With PET-MAD-S 1.6 (machine-learned potential), we obtain for LaYAl2O6 (lanthanum yttrium aluminum oxide) [R32] (+2% uniaxial strain along [0001]) an energy relative to the unstrained cell of 4.545 meV/atom and a uniaxial stress, positive in tension of 6.829 GPa.